Simulation summary

At the r²SCAN+D3(BJ)-ATM level, the RuVBaO6 (11-20) surface (#149) (7.7 Å film) (remark: not the ground state) shows an electron affinity of 4.61 eV.
At the HSE06+D3(BJ) level, an atomically thin sheet of ZnLiCl3 (#36) (1 layer) shows an electron affinity of 2.49 eV.
According to HSE03, the (11-20) surface of RbAlPH (P63mc) (7.9 Å film) has an electron affinity of 1.51 eV.
According to DFT-r2SCAN, an antimony-for-phosphorus substitution (site 2 of 5) in a sheet of AsP5 (1 in 25) (remark: doubtful) has an electron affinity of 4.11 eV.
At the HISS level, the Rb3BAs2 (110) surface (#15) (6.5 Å film) shows an electron affinity of 1.39 eV.
According to DFT-PBEsol, a (110) thin film of distrontium divanadate (about 12 Å thick (on the ordered crystal's own axes), with S for the outermost O) has an electron affinity of 4.04 eV.
According to r²SCAN+SOC, the magnesium indium selenide (101) surface (#121) (10.3 Å film) has an electron affinity of 4.60 eV.
At the DFT-PBEsol level, the Cd2MgO3 (010) surface (#9) (15.6 Å film) shows an electron affinity of 4.81 eV.
According to DFT-HSE06, the (010) surface of Pb3S2Se (P21/m) (4.2 Å film) has an electron affinity of 2.87 eV.
According to HSE06+D3, a sheet of TiSnPtS6 (R3) (2 layers) (remark: doubtful: the cells may differ in a second way, such as a distortion that only some of them made, so their differences needn't come from the stated change) has an electron affinity of 5.29 eV.
At the DFT (LDA) level, the SnMgNa2Se4 (100) surface (#82) (6.9 Å film) shows an electron affinity of 4.16 eV.
At the DFT-PBEsol level, the copper sesquioxide (010) surface (#43) (5.9 Å film) shows an electron affinity of 6.71 eV.
At the LAK level, the Fe4HfGe6 (001) surface (#121) (13.0 Å film) shows an electron affinity of 5.07 eV.
According to rVV10, the baria (10-10) surface (#194) (15.6 Å film) has an electron affinity of 1.61 eV. Experiment gives BaO (Fm-3m) an electron affinity of 1.3 eV.
According to TASK, the Al3Ga2As2Sb3 (11-20) surface (#160) (8.4 Å film) has an electron affinity of 3.58 eV.
At the DFT-PBEsol level, the (110) surface of CsUAuTe3 (Cmcm) (12.5 Å film) shows an electron affinity of 4.05 eV.
According to DFT-PBEsol, the NbK3O2S2 (110) surface (#42) (17.2 Å film) has an electron affinity of 2.55 eV.
At the r²SCAN+D3(BJ) level, a sheet of Hf2SSe3 (P2/m) (2 layers) shows an electron affinity of 5.06 eV.
According to DFT-PBEsol, the Zn2BeSTe2 (10-10) surface (#186) (3.5 Å film) has an electron affinity of 3.20 eV.
According to vdW-DF-cx, the (11-20) surface of KHBr2 (P63/mmc) (10.2 Å film) has an electron affinity of 1.46 eV.
According to DFT-HSE06, the gadolinium indate (001) surface (#62) (8.3 Å film) has an electron affinity of 3.38 eV.
At the TASK level, the calcium wolframate (100) surface (#141) (3.7 Å film) shows an electron affinity of 1.66 eV.
At the WC level, the (010) surface of InCdBr3 (Pnma) (8.1 Å film) shows an electron affinity of 3.06 eV.
According to HSEsol, the Cu2Ca2AsSb (11-20) surface (#187) (4.3 Å film) (remark: doubtful: this k-mesh is coarse for a metal) has an electron affinity of 2.83 eV.
At the DFT-r2SCAN level, the (10-11) surface plane of geikielite (magnesium titanium trioxide) (4.2 Å film) shows an electron affinity of 1.77 eV.
At the DFT-PBEsol level, the antifluorite magnesium methanide (111) surface (15.7 Å film) shows an electron affinity of 2.21 eV.
According to DFT-PBEsol, the (110) surface of YbCeSe3 (Cmcm) (3.8 Å film) (remark: doubtful) has an electron affinity of 4.78 eV.
According to HSE03, the PdRbCsS2 (100) surface (#44) (11.0 Å film) has an electron affinity of 1.64 eV.
At the HSE12 level, an atomically thin sheet of silicon monophosphide (#160) (2 layers) shows an electron affinity of 4.24 eV.
According to DFT-PBEsol, the AlCaSiH (11-20) surface (#156) (4.1 Å film) has an electron affinity of 3.66 eV.
At the r²SCAN+rVV10 level, an atomically thin sheet of Bi2Sb2STe5 (#10) (1 layer) shows an electron affinity of 4.44 eV.
At the HSEsol level, the Cd3MgSSe3 (010) surface (#8) (10.6 Å film) shows an electron affinity of 3.95 eV.